LuAl2CNO in R-3m; MACE-MPA-0+D3(BJ) (machine-learned potential); VRH shear modulus G 120.8 GPa; modulus of elasticity (Hill average) 298.7 GPa; elastic stiffness constant C11 380.9 GPa; elastic stiffness constant C12 129.3 GPa; elastic stiffness constant C13 103.9 GPa; elastic stiffness constant C33 286.5 GPa